Simulation summary

formula & system & theory & remark & result \\
\hline
acid-base equilibrium [TeO(C2O4)(OH)3]⁻ + H2O ⇌ H⁺ + [TeO(C2O4)(OH)4]²⁻ in water & ligand, in any protonation state: oxalate & ωB97M-V/SMD//B3LYP-D4 with no outer waters and a literature proton hydration energy & this method missed its lab check; the method's mean absolute error on like measurements is 4.1 log units & pKa at 25 °C 7.6; standard Gibbs energy of reaction at 25 °C 43.6 kJ/mol \\
the aqueous equilibrium [Ce(C6H6O7)(H2O)6]⁺ ⇌ [Ce(C6H5O7)(H2O)6] + H⁺ & ligand, in any protonation state: citrate & ωB97M-V/SMD//B3LYP-D4 with no outer waters and a literature proton hydration energy & this method missed its lab check; the method's mean absolute error on like measurements is 4.1 log units & pKa at 25 °C 3.3; standard Gibbs energy of reaction at 25 °C 19.0 kJ/mol \\
the aqueous equilibrium [Sr(C3H3O4)(H2O)6]⁺ + H2O ⇌ [Sr(C3H2O4)(H2O)7] + H⁺ & ligand, in any protonation state: malonate & ωB97M-V/C-PCM//B3LYP-D4 with no outer waters and a literature proton hydration energy & the same calculation in ωB97M-V/SMD missed its lab check & pKa at 25 °C 6.6 \\
the aqueous equilibrium [Ag(SO4)(H2O)3]⁻ ⇌ [Ag(SO4)(OH)]²⁻ + 2 H2O + H⁺ & ligand, in any protonation state: sulfate & ωB97M-V/SMD//B3LYP-D4 with no outer waters and a literature proton hydration energy & this method missed its lab check; the method's mean absolute error on like measurements is 4.1 log units; a structure keeps a stray imaginary mode & pKa at 25 °C 11.0; standard Gibbs energy of reaction at 25 °C 62.8 kJ/mol \\